Calculated properties

crystal; symmetry; system; method; remark; result
cyclo[C(CH2CH3)CH2CH2CH2CH] adsorbed on Ru/Si-terminated CsCl-type RuSi(110); -; -; optB88-vdW//rev-vdW-DF2; the same calculation in rev-vdW-DF2 missed its lab check on binding energies; "G_ads (harmonic), 10 Pa, 200 °C 0.46 eV; G_ads (harmonic), 10 Pa, 300 °C 0.75 eV; G_ads (harmonic), 10 Pa, 400 °C 1.03 eV"
Si; Fd3̄m; titanium on a silicon site at a coherent twin boundary (CTB) on (111), 0 charge state, referenced to the corresponding site in the bulk; r2SCAN (VASP); not checked against measurements; "E_site at d = 1.2 Å from the fault center (hexagonal layer) -0.028 eV; site energy ΔE in a cubic (ABC) stacking environment, 2.0 Å from the central plane of the planar defect -0.042 eV; site energy ΔE in a cubic (ABC) stacking environment, 4.3 Å from the central plane of the planar defect 0.008 eV; site energy ΔE in a cubic (ABC) stacking environment, 5.1 Å from the central plane of the planar defect 0.013 eV; site energy ΔE in a cubic (ABC) stacking environment, 7.5 Å from the central plane of the planar defect 0.001 eV"
amorphous InGaZnO4; -; O atom (of those within 4 Å) whose 1s level changes most at an O vacancy (charge +2); r2SCAN with a full core hole; "such values missed their lab check; a learned potential made the glass; some sites include a lasting rearrangement of the glass"; "mean O K-edge absorption onset over the 9 sites bonded to 2 In, 1 Ga and 1 Zn (cross-section threshold 0.25 Mb, 1 eV broadening, calibrated to the measured ZnO peak) 531.78 eV; O K-edge XANES onset at 0.25 Mb (mean of the 6 sites with 3 In and 1 Ga nearest neighbours, broadened by 1 eV, energy scale aligned to the measured ZnO peak) 531.72 eV; O K-edge XANES onset at 0.25 Mb (mean of the 4 sites with 3 In and 1 Zn nearest neighbours, broadened by 1 eV, energy scale aligned to the measured ZnO peak) 531.69 eV; O K-edge XANES onset at 0.25 Mb (mean of the 6 sites with 1 In and 2 Ga nearest neighbours, broadened by 1 eV, energy scale aligned to the measured ZnO peak) 532.25 eV; mean O K-edge absorption onset over the 6 sites bonded to 1 In, 1 Ga and 1 Zn (cross-section threshold 0.25 Mb, 1 eV broadening, calibrated to the measured ZnO peak) 531.63 eV; mean O K-edge absorption onset over the 9 sites bonded to 1 In, 1 Ga and 2 Zn (cross-section threshold 0.25 Mb, 1 eV broadening, calibrated to the measured ZnO peak) 532.19 eV"
Si₃H₈(ads) → SiH₃SiH₂(ads) + SiH₃(ads) on CoSi₂(111) with Si termination; -; -; RPBE//rev-vdW-DF2; "an adsorbed state has a lower form, perhaps behind a barrier; the reactant is unbound in this method, so this means little"; ETS − EIS, with the adsorbed reactant as initial state 0.97 eV